DFT results

At the MACE-MPA-0 (machine-learned potential) level, CaPbSSn$_{2}$Te$_{3}$ (No. 12) shows an elastic Debye temperature of 200.7 K.
At the EAM (force field) level, Al$_{3}$CuTi (No. 8) shows an elastic Debye temperature of 383.2 K.
At the r2SCAN level, LiMgNaTe$_{2}$ (No. 8) shows an elastic Debye temperature of 212.1 K.
At the PET-OMat-S (machine-learned potential) level, BaGe$_{3}$Se$_{3}$Te (No. 8) shows an elastic Debye temperature of 154.2 K.
At the PBEsol level, Nb$_{2}$Ru$_{5}$Ti$_{3}$ (No. 10) shows an elastic Debye temperature of 413.2 K.
At the EAM (force field) level, MoW3 (Fm-3m) shows an elastic Debye temperature of 389.6 K.
At the PBEsol level, Ca4O3F2 (C2/m) shows an elastic Debye temperature of 510.9 K.
At the r2SCAN level, ordered Hg$_{0.25}$Mg$_{0.75}$Te (No. 25) shows an elastic Debye temperature of 174.0 K.
According to r2SCAN, Cu$_{2}$SiTe$_{3}$ (No. 8) has an elastic Debye temperature of 246.1 K.
According to PBEsol, BInP$_{2}$ (No. 160) has an elastic Debye temperature of 383.3 K.
According to PBEsol, MgY3Ir3Zn2 (Amm2) has an elastic Debye temperature of 253.8 K.
At the PET-OMat-S (machine-learned potential) level, FeP$_{2}$Ru (No. 5) shows an elastic Debye temperature of 356.0 K.
According to PBEsol, CeMg$_{2}$Si$_{2}$ (No. 123) has an elastic Debye temperature of 444.3 K.
According to PBEsol, BaNi$_{2}$Si (No. 166) has an elastic Debye temperature of 270.2 K.
According to r2SCAN, OZr$_{2}$ (No. 58) has an elastic Debye temperature of 506.5 K.
At the PBEsol level, Ga$_{2}$NTa$_{4}$ (No. 55) shows an elastic Debye temperature of 380.7 K.
At the PBEsol level, N$_{5}$Sc$_{6}$ (No. 12) shows an elastic Debye temperature of 812.2 K.
According to PBEsol, Hf$_{5}$N$_{5}$Ti (No. 12) has an elastic Debye temperature of 476.3 K.
At the PBEsol level, Zr3Te (P4/mmm) shows an elastic Debye temperature of 320.5 K.
At the PET-OMat-S (machine-learned potential) level, CoCuInSb (No. 31) shows an elastic Debye temperature of 270.9 K.
According to r2SCAN, BaCaPdAg (C2) has an elastic Debye temperature of 180.2 K.
According to PET-MAD-S 1.6 (machine-learned potential), GeSe$_{2}$SnTe$_{2}$ (No. 1) has an elastic Debye temperature of 146.7 K.
At the SevenNet-l3i5 (machine-learned potential) level, Cr$_{5}$MoP$_{4}$Zr (No. 38) shows an elastic Debye temperature of 427.5 K.
According to PBEsol, As$_{2}$GaIn$_{3}$N$_{2}$ (No. 8) has an elastic Debye temperature of 299.4 K.
According to HSE06, BiIr4As3S4 (R3) has an elastic Debye temperature of 414.9 K.
At the MACE-MPA-0 (machine-learned potential) level, Au$_{2}$GeIn$_{3}$Mg$_{3}$ (No. 8) shows an elastic Debye temperature of 125.3 K.
At the SevenNet-l3i5 (machine-learned potential) level, C$_{3}$Hf$_{4}$Lu$_{2}$N$_{3}$ (No. 10) shows an elastic Debye temperature of 475.0 K.
At the PBEsol level, SiY (No. 63) shows an elastic Debye temperature of 450.5 K.
According to PBEsol, Cu$_{2}$HgS$_{4}$Si (No. 121) has an elastic Debye temperature of 299.0 K.
At the PBEsol level, Ag$_{2}$Pd$_{3}$Sn (No. 10) shows an elastic Debye temperature of 237.0 K.
At the PBEsol level, Ru$_{6}$Sc$_{5}$Zr (No. 71) shows an elastic Debye temperature of 381.6 K.
At the SevenNet-0 (machine-learned potential) level, Br$_{3}$Ca$_{2}$CdSb (No. 123) shows an elastic Debye temperature of 181.0 K.